Computed values

Ag1 Cu2 In2 Ni1 Zr2 [P-4m2]
functional: r²SCAN
calculated band gap: 0.0 eV